Simulation summary

formula & case & functional & remark & ⁶⁷Zn quadrupole coupling constant (C_Q) [MHz] \\
\hline
low-density non-crystalline InGaZnO4 (mass density 4.75 g/cm³) & Zn atom (bonded to 3 O; to 4 O without the defect; 2.55 Å from the defect) at an O vacancy holding two H (charge +2; as one H on metal and a hydroxyl; the missing O was bonded to 2 In and 1 Zn; nearest metals In at 2.0 Å, Zn at 2.5 Å, Zn at 2.8 Å, Zn at 3.7 Å and Ga at 4.0 Å) & LAK on r2SCAN geometries & such values missed their lab check; a learned potential made the glass; includes a lasting rearrangement of the glass & 57.6 \\